Mg$_2$Zn$_2$SSe$_3$ in P3m1, ε_[11-20] = -1%, uniaxial by r2SCAN -> lattice constant a 4.052 Å, lattice constant c 13.34 Å, density 3.953 g/cm³, mean distance to the nearest neighbour 2.455 Å, shortest distance from S to its first shell of neighbours 2.424 Å, longest distance from S to its first shell of neighbours 2.456 Å
Ba$_3$SrAu$_2$O$_4$Br$_2$ in Cm by optB88-vdW -> volume 26.5 Å³ per atom
In$_2$Si$_2$S$_3$O$_3$ in P1 by r2SCAN -> hole mass (harmonic mean over directions) 1.006 m_e
Ba$_2$HfTiRh$_2$Sb$_4$ in C222 by HSE06 -> calculated band gap 0.00 eV
RbIn$_2$TlSe$_4$ in P-6m2, +1% isotropic strain within the (10-10) plane by r2SCAN -> lattice constant c 15.79 Å, density 6.118 g/cm³, mean distance to the nearest neighbour 2.927 Å, shortest distance from Se to its first shell of neighbours 2.774 Å, longest distance from Se to its first shell of neighbours 2.811 Å, strain normal to the (10-10) plane -0.796 %
Al$_2$AsSb in P-4m2 by HSE06 -> bulk modulus 65 GPa
Be2Ge2P3Bi in C2 by HSE06 -> calculated band gap 0.78 eV
wurtzite indium monophosphide, -2.4% isotropic strain within the (11-20) plane by CHGNet 0.3.0 (machine-learned potential) -> energy relative to the unstrained cell 2.398 meV/atom, mean in-plane stress, positive in tension -0.592 GPa
InGa$_2$ in I4/mmm by optB86b-vdW (remark: doubtful: it includes the strain energy of another functional's geometry) -> formation energy 0.04 eV per atom
ScBiSb$_2$Se$_2$Te$_4$ in Pm, +1% isotropic strain within the (010) plane by rMS-RPBEl -> calculated smallest direct gap 0.859 eV
WMoRh$_2$ in Pmmm by HSE06 -> volume 14.3 Å³ per atom
MgY2Rh2 in Immm, at 1.5 GPa by r2SCAN -> lowest optical phonon at the zone centre (negative if imaginary) 106.0 cm⁻¹
phase III nitrate of potash, +0.5% isotropic strain within the (10-10) plane by r2SCAN+D3(BJ) -> hole mass (harmonic mean over directions) 3.384 m_e, energy relative to the unstrained cell -0.107 meV/atom, mean in-plane stress, positive in tension 0.165 GPa
LaGeTaO$_6$ in P-31c by MACE-MPA-0 (machine-learned potential) -> elastic constant C44 50.14 GPa, Poisson's ratio (Hill average) 0.317, longitudinal speed of sound in a polycrystal 5.618 km/s, transverse speed of sound in a polycrystal 2.908 km/s, elastic Debye temperature 407.1 K
antiperovskite Mn4N in Pm-3m, +0.5% uniaxial strain along [001] by r2SCAN (remark: without LO-TO splitting) -> highest zone-center phonon 573 cm⁻¹
RbLaSeTe in R3m by r2SCAN -> formation energy -1.93 eV per atom
Li5AuO2Te in P4/mmm by PBEsol -> volume 15.0 Å³ per atom
PbLaAuSeTe$_2$ in Cmcm by PBEsol -> transverse speed of sound in a polycrystal 1.443 km/s, elastic Debye temperature 158.0 K
TiHfS2Se2 in P-3m1, at 6 GPa by HSE06+D3(BJ) -> volume 18.8 Å³ per atom
NaLa$_2$TaO$_6$ in R3 by r2SCAN -> formation energy -3.32 eV per atom
ZrAuCuZn in F-43m by rMS-RPBEl -> volume 16.3 Å³ per atom
Ga$_2$NAs in R3m by r2SCAN -> elastic Debye temperature 386.5 K
LaHCl$_2$ in P6$_3$/mmc by PBEsol0 -> calculated band gap 6.18 eV
Al$_3$SbAs$_2$ in I-4m2 by evGW@r2SCAN -> calculated smallest direct gap 2.289 eV